DFT results

ruthenium in P6$_3$/mmc, Ru interstitial (Ru$_{\mathrm{i}}$), Ru-Ru dumbbell interstitial at an Ru site, most stable configuration found by r²SCAN + dilute-defect thermodynamics with r²SCAN vibrations (remark: not checked against measurements) => log10 of the equilibrium defect concentration per lattice site at 400 °C -54.7